Calculated properties

## RhKH2Cl8 in P-1
r2SCAN+rVV10 shifted to the HSE06 gap results
direct absorption at 589 nm: 11 per μm
efficiency of an ideal solar cell 0.5 μm thick by direct absorption: 24.2 %

## V4Ti2O9 in P-3c1
r2SCAN+U shifted to the HSE06 gap results
direct absorption at 589 nm: 37 per μm